- Ge3Sn6C [#160]: r2SCAN meta-GGA formation energy 0.35 eV per atom
- Ta4InC2As [#187]: DFT (PBEsol) formation energy -0.56 eV per atom
- RuCo2Pt5Ni2 [#10]: DFT (PBEsol) formation energy -0.04 eV per atom
- Ba6Bi3S2 [#139]: MACE-MPA-0 (machine-learned potential) formation energy -1.24 eV per atom
- Sr2Fe2BiAsN [#8]: HSE06 hybrid DFT (remark: doubtful: it includes the strain energy of another functional's geometry) formation energy -0.55 eV per atom
- Mn3Si (trimanganese silicide) [#223]: r2SCAN meta-GGA (remark: doubtful) formation energy -0.04 eV per atom [experiment: Mn3Si (cubic, Fm-3m): formation enthalpy = -110.5 kJ/mol (298 K)]
- SnIn2GeP4 [Fmm2]: rMS-RPBEl formation energy 0.00 eV per atom
- ZrB12 (zirconium dodecaboride) [#225]: r2SCAN+rVV10+SOC formation energy -0.24 eV per atom